DFT results

We ran r²SCAN+rVV10 on KNaIn2Cl8 in I-4, No. 82 and found that its cell volume per atom is 27.1 Å³ per atom.
When LiUGeO5 in C2/c, No. 15 is calculated with r²SCAN+U, the cell volume per atom is 13.8 Å³ per atom.
When HfTiCAs in P-3m1, No. 164 is calculated with r2SCAN, the cell volume per atom is 14.6 Å³ per atom.
We ran r2SCAN on HfPd5P in P4/mmm, No. 123 and found that its cell volume per atom is 15.5 Å³ per atom.
When Rb2U3S6 in C2/m, No. 12 is calculated with r²SCAN+rVV10, the cell volume per atom is 30.6 Å³ per atom.
When CsIrF6 in P-1, No. 2 is calculated with r2SCAN, the cell volume per atom is 17.7 Å³ per atom.
We ran r²SCAN+U on Pu3Br3F5 in P-62m, No. 189 and found that its cell volume per atom is 24.8 Å³ per atom.
When LaRh2Ge in Cmcm is calculated with r2SCAN, the cell volume per atom is 19.6 Å³ per atom.
When Fr2(OH)Cl in P21/m, No. 11 is calculated with r²SCAN+rVV10, the cell volume per atom is 29.0 Å³ per atom.
We ran r²SCAN+rVV10 on KCeGaS4 in P21/m and found that its cell volume per atom is 24.6 Å³ per atom.
When C15 EuIr2 is calculated with r2SCAN, the cell volume per atom is 18.4 Å³ per atom.
We ran r2SCAN on Y4Au10Cd3 in Cmce, No. 64 and found that its cell volume per atom is 20.5 Å³ per atom.
We ran r2SCAN on Fe5Ir in Cmmm, No. 65 and found that its cell volume per atom is 12.4 Å³ per atom.
We ran r²SCAN+U+rVV10 on BaMnCl6 in C2/c and found that its cell volume per atom is 26.4 Å³ per atom.
We ran r2SCAN on Rh2In9 in P21/c and found that its cell volume per atom is 21.9 Å³ per atom.
We ran r2SCAN on NiRu2Ga3 in P4/mmm, No. 123 and found that its cell volume per atom is 13.0 Å³ per atom.